DFT results

- Al vacancy near the SiO2/Al0.25Ga0.75N interface, polar faces of Al0.25Ga0.75N, 0.6 Å into the Al0.25Ga0.75N from interface 1, the metal face, (0001), of Al0.25Ga0.75N against SiO2, at a site bonded to 3 N + 1 O, Fermi level at the VBM of Al0.25Ga0.75N, against fcc Al: DFT-HSE06 (remark: one site in one model; the defect moves or rebonds away from this site; includes a wider rearrangement of the stack; not converged with the cell's size; a hybrid's energy for a metal is a doubtful reference; not checked against measurements) ΔE_f, charge state +3 2.92 eV
- AlH(hfac) adsorbed on Al/Cu-terminated η2-CuAl(001) (axes b < c < a), hfac: hexafluoroacetylacetonate: RPBE//rev-vdW-DF2 (remark: the same calculation in rev-vdW-DF2 missed its lab check; some starts fell apart, so it may be short-lived) formation energy relative to Al(s), H2O(g), CH4(g), HF(g) and H2(g) 9.06 eV
- MoBr adsorbed on O-precovered (8.9 nm⁻²) Si-terminated Mo3Si(110), 1.35 nm² cell: rev-vdW-DF2 (remark: this method missed its lab check on clean surfaces; the surface itself rearranges; the layer rearranges into a lower form than its reference) formation energy E_f with respect to solid molybdenum and gaseous HBr and H2 -0.74 eV, change in adsorbate binding energy from the clean surface (positive = weakened, negative = strengthened) 0.18 eV
- Al(CH3CH(CH2)CH3) adsorbed on Al-terminated D023-ZrAl3(110): rev-vdW-DF2 (remark: this method missed its lab check) formation energy E_f with respect to solid aluminum and gaseous CH4 and H2 1.97 eV
- adsorbed HCO on Ir(111) with preadsorbed CO at 3.9 per nm², 1.03 nm² cell: r2SCAN+rVV10//rev-vdW-DF2 (remark: the same calculation in rev-vdW-DF2 missed its lab check on clean surfaces) energy of formation from CH4(g), H2O(g) and H2(g) 1.36 eV, change in adsorbate binding energy from the clean surface (positive = weakened, negative = strengthened) 0.17 eV
- near-interfacial C_i defect in the Al2O3-on-4H-SiC(0001) structure, 1.1 Å into the amorphous Al2O3 from interface 1, the Si face, (0001), of 4H-SiC against Al2O3, bonded to 1 Al + 2 O at charge +2, bonded to 3 Al + 1 O at charge -2, Fermi level at the VBM of 4H-SiC, against graphite: DFT-HSE06 (remark: one site in one model; not checked against measurements) ΔE_f, charge state +2 1.27 eV
- a Ge vacancy near the interface of GeO2 on Ge(001), 2.1 Å into the Ge from interface 1, at a site bonded to 4 Ge, Fermi level at the VBM of Ge, against Ge: DFT-r2SCAN (remark: one site in one model; the defect moves or rebonds away from this site; includes a wider rearrangement of the stack; not converged with the cell's size; not checked against measurements) ΔE_f, charge state 0 1.40 eV, ΔE_f, charge state -1 1.41 eV, ΔE_f, charge state -2 1.62 eV
- H_i near the SiO2/Si-strained Si0.5Ge0.5(001) interface, 0.9 Å into the amorphous SiO2 from interface 2, bonded to 1 O at charge +1, bonded to 1 Si at charge -1, Fermi level at the VBM of Si0.5Ge0.5, against H2 molecules: DFT-HSE06 (remark: one site in one model; its rebonding leaves an atom further out short of a bond; not checked against measurements) ΔE_f, charge state 0 1.32 eV
- SiHCl2 at Si-terminated MoSi2(112) (tetragonal polymorph) precovered by 2.4 (CH3)3CN per nm², 1.65 nm² cell: r2SCAN+rVV10//rev-vdW-DF2 (remark: the same calculation in rev-vdW-DF2 missed its lab check on clean surfaces; the layer rearranges into a higher form than its reference, and a lower one may exist) energy of formation from HCl(g), SiH4(g) and H2(g) -2.28 eV
- SiIN(C(CH3)(NCH3))(CH3) adsorbed on the mixed Co/Si-terminated CoSi2(110) surface: RPBE//rev-vdW-DF2 (remark: the same calculation in rev-vdW-DF2 missed its lab check) formation energy against CH4(g), NH3(g), SiH4(g), HI(g) and H2(g) 4.26 eV
- interstitial C near the interface of nitrided SiO2 on 4H-SiC(11-20), 0.1 Å into the amorphous SiO2 from interface 2, bonded to 1 H + 1 N + 1 Si at charge +2, bonded to 1 O + 2 Si at charge -2, Fermi level at the VBM of 4H-SiC, against graphite: DFT-r2SCAN (remark: one site in one model; the defect moves or rebonds away from this site; not checked against measurements) ΔE_f, charge state +2 3.67 eV, ΔE_f, charge state +1 3.43 eV, ΔE_f, charge state 0 3.35 eV
- N on O's site in amorphous Ga-Zn oxide (Ga:Zn = 1:1), at an O site originally bonded to Ga at 1.85 Å, Ga at 1.89 Å, Zn at 2.12 Å, Zn at 2.25 Å, Fermi level at the conduction band minimum, against ½N2 and ½O2: DD-PBE0 (remark: a learned potential made the glass; not checked against measurements, and a related check on crystals missed; a single hole may be bound too weakly; one site in one model) ΔE_f (charge 0) 4.78 eV
- OOH coadsorbed with EtCp on Mo(110) (EtCp preadsorbed at 2.3 nm⁻²), 1.75 nm² cell: rev-vdW-DF2 (remark: this method missed its lab check on clean surfaces; includes a transfer of charge that depends on the cell, and is probably overstated; an adsorbed state may be short-lived; only a state on top of the layer, and a chemisorbed one may have been missed) formation energy relative to H2O(g) and H2(g) 4.32 eV
- O vacancy near the interface of ZrO2/SiO2 on the (001) surface of Si, 0.4 Å into the amorphous SiO2 from interface 3, the second interface of SiO2 with ZrO2, at a site bonded to 1 Si + 2 Zr, Fermi level at the VBM of Si, against O2 molecules: HISS (remark: one site in one model; not checked against measurements) ΔE_f, charge state +2 5.78 eV, ΔE_f, charge state 0 5.90 eV
- Al(EtCp)Cl adsorbed on Al/Ru-terminated RuAl(110): rev-vdW-DF2 (remark: this method missed its lab check; an adsorbate's ring lies on the surface, and has nearly left its metal; some starts fell apart, so it may be short-lived) E_form using solid Al and CH4, HCl and H2 gases as references 2.85 eV
- interstitial O in amorphous InGaZnO4, at a site where it rests at charge 0 as a peroxide ion, with O bonded to Ga at 2.00 Å, Zn at 2.28 Å, and O bonded to Ga at 1.93 Å, Zn at 2.14 Å, In at 2.43 Å, Fermi level at the conduction band minimum, against ½O2: HISS (remark: a learned potential made the glass; not checked against measurements, and a related check on crystals missed; one site in one model) ΔE_f (charge -2) -2.09 eV
- an N vacancy near the interface of SiO2 on GaN(1-100), 0.5 Å into the GaN from interface 1, at a site bonded to 3 Ga + 1 Si, Fermi level at the VBM of GaN, against N2 molecules: DFT-HSE06 (remark: one site in one model; includes a wider rearrangement of the stack; not checked against measurements) ΔE_f, charge state +2 -0.42 eV, ΔE_f, charge state +1 0.92 eV
- O atom in an interstitial position near the boundary between monoclinic ZrO2(001) and amorphous SiO2, 4.1 Å into the amorphous SiO2 from interface 1, bonded to 2 Si at charge 0, bonded to 2 Si at charge -2, Fermi level at the VBM of monoclinic ZrO2, against O2 molecules: DFT-HSE06 (remark: one site in one model; the defect moves or rebonds away from this site; not checked against measurements) ΔE_f, charge state 0 1.27 eV, ΔE_f, charge state -1 4.82 eV
- SiH3SiHSiH3 adsorbed on Si-terminated IrSi(011) (axes b < a < c) precovered with 2.5 CH2CHCH2 per nm², 1.57 nm² cell: r2SCAN+rVV10//rev-vdW-DF2 (remark: the same calculation in rev-vdW-DF2 missed its lab check on clean surfaces; the layer rearranges into a higher form than its reference, and a lower one may exist; an adsorbate has partly split) formation energy relative to SiH4(g) and H2(g) -1.19 eV
- SiH3SiH2SiH2 adsorbed on Si-terminated NiSi2(111) precovered with 8.7 Cl per nm², 1.15 nm² cell: rev-vdW-DF2 (remark: this method missed its lab check on clean surfaces; the surface itself rearranges; the layer rearranges into a higher form than its reference, and a lower one may exist) formation energy relative to SiH4(g) and H2(g) 0.58 eV
- atomic H adsorbed on Al/Sc-terminated Al3Sc(111) precovered with 2.5 Me-amd per nm², 2.03 nm² cell, Me-amd: N,N'-dimethylacetamidinate: RPBE//rev-vdW-DF2 (remark: the same calculation in rev-vdW-DF2 missed its lab check on clean surfaces) ΔE_form, H2(g) reference -0.23 eV
- O at an interstitial site in amorphous In-Ga-Zn oxide (In:Ga:Zn = 2:1:2 at. ratio), at a site where it rests at charge 0 as a peroxide ion, with O bonded to Zn at 2.10 Å, In at 2.20 Å, In at 2.23 Å, and O bonded to In at 2.30 Å, In at 2.41 Å, In at 2.44 Å, Fermi level at the conduction band minimum, against ½O2: DFT-r2SCAN (remark: a learned potential made the glass; not checked against measurements, and a related check on crystals missed; a single hole may be bound too weakly; one site in one model) ΔE_f (charge -1) 0.04 eV
- O at an interstitial site in amorphous In-Ga-Zn oxide (In:Ga:Zn = 5:1:6 at. ratio), at a site where it rests at charge 0 as a peroxide ion, with O bonded to Ga at 1.88 Å, In at 2.37 Å, and O bonded to Zn at 2.01 Å, Zn at 2.12 Å, In at 2.36 Å, Fermi level at the conduction band minimum, against ½O2: DFT-r2SCAN (remark: a learned potential made the glass; not checked against measurements, and a related check on crystals missed; a single hole may be bound too weakly; one site in one model; includes a lasting rearrangement of the glass) ΔE_f (charge -1) 0.07 eV
- Ti(CH3NCH2)(N(CH3)2) adsorbed on Si/Ti-terminated Ti5Si3(0001): rev-vdW-DF2 (remark: this method missed its lab check; the program warned about an electronic state) E_form using solid Ti and CH4, NH3 and H2 gases as references 0.12 eV
- Al(acac)I adsorbed on Al-terminated NiAl(100), acac: acetylacetonate: optB88-vdW//rev-vdW-DF2 (remark: the same calculation in rev-vdW-DF2 missed its lab check) formation energy relative to Al(s), CH4(g), H2O(g), HI(g) and H2(g) -1.11 eV
- O interstitial in an amorphous In-Ga mixed oxide (In:Ga = 2:1 by moles of metal), at a site where it rests at charge 0 as a peroxide ion, with O bonded to Ga at 2.07 Å, In at 2.31 Å, In at 2.55 Å, and O bonded to In at 2.14 Å, In at 2.19 Å, Fermi level at the conduction band minimum, against ½O2: DD-PBE0 (remark: a learned potential made the glass; not checked against measurements, and a related check on crystals missed; one site in one model) ΔE_f (charge -2) -1.37 eV
- interstitial O in amorphous Ga2O3, at a site where it rests at charge 0 as a peroxide ion, with O bonded to Ga at 1.95 Å, Ga at 1.97 Å, and O bonded to Ga at 1.91 Å, Ga at 2.03 Å, Fermi level at the conduction band minimum, against ½O2: HISS (remark: a learned potential made the glass; not checked against measurements, and a related check on crystals missed; one site in one model; includes a lasting rearrangement of the glass) ΔE_f (charge -2) -3.26 eV
- atomic H on the (111) facet of Rh precovered with 1.9 MeCp ligands per square nanometre, 1.57 nm² cell: rev-vdW-DF2 (remark: this method missed its lab check on clean surfaces) ΔE_form, H2(g) reference -0.49 eV
- interstitial H near the Si(001)/Si2N2O interface, 4.5 Å into the amorphous Si2N2O from interface 2, bonded to 1 N at charge +1, bonded to 1 N at charge -1, Fermi level at the VBM of Si, against H2 molecules: HISS (remark: one site in one model; its depth differs with its charge; not checked against measurements) ΔE_f, charge state +1 -1.57 eV
- cyclo-CH(CH3)CH2N(CH3)2SiO_ads at the Ni(111) surface: r2SCAN+rVV10//rev-vdW-DF2 (remark: the same calculation in rev-vdW-DF2 missed its lab check) formation energy against CH4(g), NH3(g), SiH4(g), H2O(g) and H2(g) 2.20 eV
- F at an interstitial site in amorphous In-Ga-Zn oxide (In:Ga:Zn = 3:2:1 at. ratio), at a site where it rests at charge -1 as a fluoride ion, with F bonded to Zn at 2.06 Å, Zn at 2.16 Å, In at 2.58 Å, Fermi level at the conduction band minimum, against ½F2: DFT-HSE06 (remark: a learned potential made the glass; not checked against measurements; one site in one model; includes a lasting rearrangement of the glass) ΔE_f (charge -1) -3.34 eV
- cyclo[CH2CHCHCHCHCH] adsorbed on Ru(10-15) precovered with 11.8 O per nm², 1.35 nm² cell: RPBE//rev-vdW-DF2 (remark: the same calculation in rev-vdW-DF2 missed its lab check on clean surfaces; an adsorbed state may be short-lived; the search may have missed a lower arrangement of the layer) formation energy relative to CH4(g) and H2(g) 8.16 eV, change in adsorbate binding energy from the clean surface (positive = weakened, negative = strengthened) 2.28 eV